Y3Ag2Au [#123] | DFT (r2SCAN) (remark: metallic, and in good metals electrons carry most of the heat) | ratio of bulk to shear moduli (K/G) 2.51 | longitudinal speed of sound 3.90 km s⁻¹ | v_t 1.99 km s⁻¹ | mean sound speed 2.23 km s⁻¹ | characteristic Debye temperature Θ 232 K | lower limit of lattice thermal conductivity 0.53 W/(m K)
maricite-type AgMgVO4 | DFT (r2SCAN) | ratio of bulk to shear moduli (K/G) 2.51 | longitudinal speed of sound 5.78 km s⁻¹ | v_t 2.95 km s⁻¹ | mean sound speed 3.30 km s⁻¹ | characteristic Debye temperature Θ 430 K | lower limit of lattice thermal conductivity 1.2 W/(m K)
ScTa5C6 [#12] | DFT (r2SCAN) (remark: metallic, and in good metals electrons carry most of the heat) | ratio of bulk to shear moduli (K/G) 1.36 | longitudinal speed of sound 7.00 km s⁻¹ | v_t 4.26 km s⁻¹ | mean sound speed 4.71 km s⁻¹ | characteristic Debye temperature Θ 626 K | lower limit of lattice thermal conductivity 1.7 W/(m K)
MnV(P2O7)2 [#1] | r²SCAN+U | ratio of bulk to shear moduli (K/G) 1.49 | longitudinal speed of sound 6.16 km s⁻¹ | v_t 3.67 km s⁻¹ | mean sound speed 4.06 km s⁻¹ | characteristic Debye temperature Θ 518 K | lower limit of lattice thermal conductivity 1.4 W/(m K)
La6CoRuIn2 [#225] | DFT (r2SCAN) (remark: metallic, and in good metals electrons carry most of the heat) | ratio of bulk to shear moduli (K/G) 2.49 | longitudinal speed of sound 3.35 km s⁻¹ | v_t 1.71 km s⁻¹ | mean sound speed 1.92 km s⁻¹ | characteristic Debye temperature Θ 182 K | lower limit of lattice thermal conductivity 0.38 W/(m K)
Zr2RhZn3 [#166] | DFT (r2SCAN) (remark: metallic, and in good metals electrons carry most of the heat) | ratio of bulk to shear moduli (K/G) 2.25 | longitudinal speed of sound 5.13 km s⁻¹ | v_t 2.71 km s⁻¹ | mean sound speed 3.03 km s⁻¹ | characteristic Debye temperature Θ 356 K | lower limit of lattice thermal conductivity 0.91 W/(m K)
SrCa3Mn2O8 [#99] | r²SCAN+U | ratio of bulk to shear moduli (K/G) 1.62 | longitudinal speed of sound 7.89 km s⁻¹ | v_t 4.59 km s⁻¹ | mean sound speed 5.09 km s⁻¹ | characteristic Debye temperature Θ 665 K | lower limit of lattice thermal conductivity 1.8 W/(m K)
Ta2VFe5B2 [#127] | DFT (r2SCAN) (remark: metallic, and in good metals electrons carry most of the heat) | ratio of bulk to shear moduli (K/G) 1.40 | longitudinal speed of sound 6.29 km s⁻¹ | v_t 3.81 km s⁻¹ | mean sound speed 4.21 km s⁻¹ | characteristic Debye temperature Θ 565 K | lower limit of lattice thermal conductivity 1.6 W/(m K)